[AM05] Cd6HfO8 in Fm-3m: cell volume per atom = 13.9 Å3/atom
[r²SCAN+rVV10] BaWF6 in Fm-3m: calculated band-gap energy = 0.00 eV
[DFT-PBEsol] CsPbO6I in P312, at 20 GPa: lowest Γ-point phonon frequency excluding acoustic modes (imaginary reported as negative) = -92.45 cm⁻¹
[DFT-r2SCAN] Nb6IrPt in Pm-3: bulk modulus B0 = 227 GPa
[BEEF-vdW] B2 LaCd: calculated band-gap energy = 0.00 eV
[MS2] Ag2CdGeTe2Se2 in C2, +1.5% biaxial strain in the (100) plane (remark: doubtful: the gap is so narrow that the bands may be crossed or inverted): calculated lowest direct band-gap energy E_dir = 0.131 eV
[DFT-HSE06] Cd2Zn2SeS3 in C2: mean distance d_avg of the 4 nearest atoms from the Zn site = 2.387 Å
[MACE-MPA-0 (machine-learned potential)] Ti3WNi2 in P4/mmm: bulk modulus B0 = 154 GPa
[PET-OMAD-S (machine-learned potential)] RbLiCaTe2 in I-4m2: formation energy from the elements = -1.19 eV per atom
[DFT-HSE06] TiNb3C2P2 in P3m1: electronic density of states near the Fermi level (within about 0.2 eV) = 0.223 states/eV per atom, Voigt–Reuss–Hill shear modulus = 163.1 GPa, E_VRH = 398.5 GPa, elastic stiffness coefficient c11 = 407.5 GPa, elastic stiffness coefficient c12 = 121.1 GPa, elastic stiffness coefficient c13 = 166.2 GPa
[DFT-r2SCAN] Pt2Fe5Pd in I4/mmm: cell volume per atom = 13.5 Å3/atom
[DD-RSH-CAM] Na2PbI4 in Cmmm, (001)-plane biaxial strain: +2.4%, cell clamped out of plane: calculated lowest direct band-gap energy E_dir = 4.728 eV
[DFT-PBEsol] Sc2Hf2O5Se2 in I4/mmm (remark: without LO-TO splitting): highest-frequency Γ mode without LO–TO splitting = 844 cm⁻¹
[r²SCAN+SOC] Ti5Ru in Cmmm: electronic density of states near the Fermi level (within about 0.2 eV) = 1.115 states/eV per atom
[DFT-PBEsol] CsGaC2S6 in R-3: cell volume per atom = 24.2 Å3/atom
[HISS+SOC] SrPd in R-3m: electronic density of states near the Fermi level (within about 0.2 eV) = 0.452 states/eV per atom